Simulation summary

When a neutral hafnium self-interstitial in HfY<sub>2</sub>SiO<sub>7</sub> (Cm, No. 8) (33-atom simulation cell) is calculated with DFT-PBEsol, the displacement d<sub>max</sub> of the most displaced host atom is 0.697 Å.
We ran MACE-MPA-0 (machine-learned potential) on C40 chromium disilicide(0001) (P6<sub>2</sub>22, No. 180) (6.4 Å thin film) and found that its E<sub>surf</sub> is 1.67 J/m2.
When Ti3CuAl2 (P2/m) is calculated with SevenNet-l3i5 (machine-learned potential), the formation energy per atom is -0.33 eV/atom.
When the (100) surface of AgCuAl (Imm2) (7.6 Å film) is calculated with DFT (LDA), the calculated energy gap is 0.00 eV.